Computed values

compound	symmetry	theory	result
RbAuH	No. 65	r2SCAN+rVV10	elastic modulus c44 17.8 GPa; elastic modulus c55 2.8 GPa; elastic modulus c66 2.2 GPa
Pd5GeSi	P4/mmm	DFT (r2SCAN)	4d orbital population per Pd atom (occupied states) 9.3; EF-referenced center of mass of the occupied Pd 4d partial DOS -3.24 eV; 4s orbital population per Ge atom (occupied states) 1.5; EF-referenced center of mass of the occupied Ge 4s partial DOS -8.72 eV; 4p orbital population per Ge atom (occupied states) 2.6; EF-referenced center of mass of the occupied Ge 4p partial DOS -4.31 eV